Simulation summary

BaCaSb in P4/nmm was studied in DFT (LDA) (remark: doubtful: it includes the strain energy of another functional's geometry), where its ΔHf equals -0.90 eV per atom.
LiPd2Sn in Fm-3m was studied in DFT (LDA), where its theoretical bandgap energy equals 0.00 eV.
Within DFT (LDA), Rh3Pt in Pm-3m is found to have a cell volume per atom of 13.6 Å³/atom.
Within DFT-r2SCAN, AlGaCuHf in Pmmm is found to have a cell volume per atom of 15.7 Å³/atom.
Within HSE06+D3, Zr2HfS4Se2 in Cm is found to have an average distance from Hf to its 6 nearest neighbors of 2.575 angstrom and an average distance from Zr to its 6 nearest neighbors of 2.597 angstrom.
Within DFT-HSE06, NbTaAu3Ag3S8 in C222 (remark: doubtful: it includes the strain energy of another functional's geometry) is found to have an alloy formation enthalpy from the P-4m2 parent compounds Ag6TaNbS8 and Au6TaNbS8 of 1.452 meV per atom.
Within HSE06+BSE, GaAgFr2F6 in Fm-3m ((111) biaxial strain, ε = +1.5%) is found to have an Eb (lowest direct exciton) of 2.300 eV.
Within PET-MAD-S 1.6 (machine-learned potential), InSc2YN4 in I4/mmm ([110] axis strained by +2%, remaining dimensions unchanged) is found to have an energy difference ΔE with respect to the unstrained lattice of 5.231 meV per atom and a uniaxial normal stress (compression negative) of 6.536 GPa.
Within r²SCAN+SOC, Hf3TaC4 in I4/mmm is found to have a theoretical bandgap energy of 0.00 eV.
MgSc2B6 in P6/mmm was studied in DFT-PBEsol, where its bulk modulus equals 184 GPa.
Within DFT-r2SCAN, MoV2O8 in Cmm2 ([010] axis strained by -2.25%, remaining dimensions unchanged) is found to have a lowest zone-center optical phonon frequency (negative if imaginary) of -172.1 cm⁻¹, a mean high-frequency relative permittivity of 5.602 and a long-wavelength index of refraction (isotropic average) of 2.367.
Within DFT-PBEsol, Mg4BeSSe4 in R3m is found to have a lowest zone-center optical phonon frequency (negative if imaginary) of 31.93 cm⁻¹.